Calculated properties

We ran DFT-r2SCAN on a neutral Fe-on-Si antisite in LaMnFeSi2 in I-4m2 (25-atom cell) and found that its mean outward relaxation of the nearest neighbours around the defect is -0.036 angstrom and its maximum displacement of a host atom from its unrelaxed position is 0.079 angstrom.

When a neutral Al vacancy defect in monoclinic Al1 Sn2 Zr5 in C2/c (cell size N_atoms = 32) is calculated with DFT-r2SCAN, the mean outward relaxation of the nearest neighbours around the defect is -0.011 angstrom and the maximum displacement of a host atom from its unrelaxed position is 0.051 angstrom.

When a neutral Si vacancy defect (site 1 of 2) in orthorhombic ordered Sn0.5Si1.5GeC in Fmm2 (cell size N_atoms = 32) is calculated with DFT-r2SCAN, the mean outward relaxation of the nearest neighbours around the defect is 0.527 angstrom and the maximum displacement of a host atom from its unrelaxed position is 0.533 angstrom.

When a neutral K vacancy defect in orthorhombic Ga1 K1 Sb4 in Pnma (cell size N_atoms = 48) is calculated with DFT-r2SCAN, the mean outward relaxation of the nearest neighbours around the defect is -0.019 angstrom and the maximum displacement of a host atom from its unrelaxed position is 0.077 angstrom.

We ran DFT-r2SCAN on a neutral Ag vacancy defect in tetragonal Ag1 Au1 In1 in I4mm (cell size N_atoms = 27) and found that its mean outward relaxation of the nearest neighbours around the defect is -0.099 angstrom and its maximum displacement of a host atom from its unrelaxed position is 1.018 angstrom.

We ran DFT-r2SCAN on a neutral Ta vacancy defect (site 1 of 2) in tetragonal C5 Ta4 Zr1 in I4/mmm (cell size N_atoms = 50) and found that its mean outward relaxation of the nearest neighbours around the defect is 0.090 angstrom and its maximum displacement of a host atom from its unrelaxed position is 0.197 angstrom.

When a neutral La vacancy (site 2 of 5) in La14InSn in P4/mmm (32-atom cell) is calculated with DFT-r2SCAN, the mean outward relaxation of the nearest neighbours around the defect is -0.029 angstrom and the maximum displacement of a host atom from its unrelaxed position is 0.249 angstrom.

We ran DFT-r2SCAN on a neutral Te vacancy defect in tetragonal In2 Sb1 Te1 in P4/mmm (cell size N_atoms = 32) and found that its mean outward relaxation of the nearest neighbours around the defect is 0.051 angstrom and its maximum displacement of a host atom from its unrelaxed position is 0.058 angstrom.

We ran DFT-r2SCAN on a neutral Se vacancy defect (site 1 of 5) in monoclinic Pb7 S1 Se5 Te1 in Cm (cell size N_atoms = 42) and found that its mean outward relaxation of the nearest neighbours around the defect is -0.114 angstrom and its maximum displacement of a host atom from its unrelaxed position is 0.268 angstrom.

When neutral antisite W on the Ru sublattice (site 2 of 8) in orthorhombic ordered W0.75Mo0.25Ru3 in Pmm2 (cell size N_atoms = 32) is calculated with DFT-r2SCAN, the mean outward relaxation of the nearest neighbours around the defect is 0.023 angstrom and the maximum displacement of a host atom from its unrelaxed position is 0.116 angstrom.

When a neutral vanadium vacancy defect in tetragonal Mg3 Rh4 V1 in P4/mmm (cell size N_atoms = 32) is calculated with DFT-r2SCAN, the mean outward relaxation of the nearest neighbours around the defect is -0.018 angstrom and the maximum displacement of a host atom from its unrelaxed position is 0.068 angstrom.

When a neutral Co vacancy in inverse Heusler Fe2CoSi in F-43m (32-atom cell) is calculated with DFT-r2SCAN, the mean outward relaxation of the nearest neighbours around the defect is -0.072 angstrom and the maximum displacement of a host atom from its unrelaxed position is 0.074 angstrom.

We ran DFT-r2SCAN on neutral antisite S on the Te sublattice (site 3 of 3) in triclinic Pb6 S1 Te5 in P-1 (cell size N_atoms = 24) and found that its mean outward relaxation of the nearest neighbours around the defect is -0.123 angstrom and its maximum displacement of a host atom from its unrelaxed position is 0.372 angstrom.

We ran DFT-r2SCAN on neutral antisite vanadium on the Sb sublattice in hexagonal Sb2 Ti6 V1 in P-62m (cell size N_atoms = 27) and found that its mean outward relaxation of the nearest neighbours around the defect is -0.126 angstrom and its maximum displacement of a host atom from its unrelaxed position is 0.327 angstrom.

We ran DFT-r2SCAN on neutral antisite Te on the Se sublattice in rhombohedral Bi1 Se3 Te4 Y8 in R-3m (cell size N_atoms = 32) and found that its mean outward relaxation of the nearest neighbours around the defect is 0.190 angstrom and its maximum displacement of a host atom from its unrelaxed position is 0.197 angstrom.

When a neutral Au vacancy defect (5-fold site) in tetragonal Au3 La2 Rh1 Zn4 in P-4m2 (cell size N_atoms = 30) is calculated with DFT-r2SCAN, the mean outward relaxation of the nearest neighbours around the defect is -0.216 angstrom and the maximum displacement of a host atom from its unrelaxed position is 0.284 angstrom.

When a neutral K vacancy defect in monoclinic K2 Li2 O4 Pb1 in C2/m (cell size N_atoms = 27) is calculated with DFT-r2SCAN, the mean outward relaxation of the nearest neighbours around the defect is -0.038 angstrom and the maximum displacement of a host atom from its unrelaxed position is 0.274 angstrom.

We ran DFT-r2SCAN on a neutral Sb vacancy defect in tetragonal Mg4 Sb1 Sn1 in P4/mmm (cell size N_atoms = 48) and found that its mean outward relaxation of the nearest neighbours around the defect is -0.396 angstrom and its maximum displacement of a host atom from its unrelaxed position is 0.398 angstrom.

When a neutral Y vacancy defect in hexagonal lanthanum yttriate in P-6m2 (cell size N_atoms = 45) is calculated with DFT-r2SCAN, the mean outward relaxation of the nearest neighbours around the defect is 0.256 angstrom and the maximum displacement of a host atom from its unrelaxed position is 0.291 angstrom.

When neutral antisite Rh on the Pd sublattice in tetragonal Pd2 Rh5 Ru1 in I4/mmm (cell size N_atoms = 32) is calculated with DFT-r2SCAN, the mean outward relaxation of the nearest neighbours around the defect is -0.019 angstrom and the maximum displacement of a host atom from its unrelaxed position is 0.021 angstrom.

When a neutral Rh vacancy defect (4-fold site) in cubic Ge6 Rh7 Yb4 in Im-3m (cell size N_atoms = 34) is calculated with DFT-PBEsol, the mean outward relaxation of the nearest neighbours around the defect is 0.028 angstrom and the maximum displacement of a host atom from its unrelaxed position is 0.085 angstrom.

We ran DFT-r2SCAN on neutral antisite Ga on the Al sublattice in tetragonal Al1 Ba1 Ga1 S4 in P4/nbm (cell size N_atoms = 28) and found that its mean outward relaxation of the nearest neighbours around the defect is 0.026 angstrom and its maximum displacement of a host atom from its unrelaxed position is 0.031 angstrom.

When a neutral La vacancy defect in hexagonal Ga2 La1 Rh3 in P6/mmm (cell size N_atoms = 36) is calculated with DFT-r2SCAN, the mean outward relaxation of the nearest neighbours around the defect is -0.076 angstrom and the maximum displacement of a host atom from its unrelaxed position is 0.950 angstrom.

When a neutral S vacancy defect (site 2 of 6) in monoclinic ordered Hg0.5Zn0.5S in Pm (cell size N_atoms = 24) is calculated with DFT-r2SCAN, the mean outward relaxation of the nearest neighbours around the defect is -0.319 angstrom and the maximum displacement of a host atom from its unrelaxed position is 0.612 angstrom.

We ran DFT-r2SCAN on neutral antisite Na on the Tl sublattice in monoclinic As1 Na2 Tl1 in P21/m (cell size N_atoms = 32) and found that its mean outward relaxation of the nearest neighbours around the defect is 0.040 angstrom and its maximum displacement of a host atom from its unrelaxed position is 0.221 angstrom.

When a neutral B vacancy defect (site 2 of 2) in triclinic ordered In0.5Al1.5BP3 in P1 (cell size N_atoms = 24) is calculated with DFT-r2SCAN, the mean outward relaxation of the nearest neighbours around the defect is -0.340 angstrom and the maximum displacement of a host atom from its unrelaxed position is 1.817 angstrom.

When a neutral Zr vacancy in Zr3TaTe8 in R-3m (24-atom cell) is calculated with r2SCAN+D3(BJ), the mean outward relaxation of the nearest neighbours around the defect is -0.063 angstrom and the maximum displacement of a host atom from its unrelaxed position is 0.115 angstrom.

We ran DFT-r2SCAN on a neutral In vacancy defect in tetragonal indium monoarsenide in P42/mnm (cell size N_atoms = 32) and found that its mean outward relaxation of the nearest neighbours around the defect is -0.217 angstrom and its maximum displacement of a host atom from its unrelaxed position is 0.253 angstrom.

We ran DFT-r2SCAN on a neutral Mg vacancy defect (site 2 of 3) in rhombohedral Mg5 Ni3 O8 in R-3m (cell size N_atoms = 32) and found that its mean outward relaxation of the nearest neighbours around the defect is 0.098 angstrom and its maximum displacement of a host atom from its unrelaxed position is 0.117 angstrom.

When neutral antisite Sn on the Co sublattice (10-fold site) in hexagonal Co1 Hf1 Sn1 in P-62c (cell size N_atoms = 36) is calculated with DFT-r2SCAN, the mean outward relaxation of the nearest neighbours around the defect is 0.145 angstrom and the maximum displacement of a host atom from its unrelaxed position is 0.281 angstrom.

When a neutral Pt vacancy defect (next to 1 S and 5 Se) in monoclinic Pt3 S3 Se5 Sn1 in Pm (cell size N_atoms = 24) is calculated with r2SCAN+D3(BJ), the mean outward relaxation of the nearest neighbours around the defect is -0.140 angstrom and the maximum displacement of a host atom from its unrelaxed position is 0.685 angstrom.

We ran r2SCAN+D3(BJ) on a neutral Sn vacancy defect in monoclinic Br6 Cd2 Sn1 in C2/m (cell size N_atoms = 36) and found that its mean outward relaxation of the nearest neighbours around the defect is -0.074 angstrom and its maximum displacement of a host atom from its unrelaxed position is 0.410 angstrom.